Calculated properties

monoclinic Mo₂V [P2₁/m, no. 11] by r²SCAN -> d_min(Mo–any atom) 2.577 Å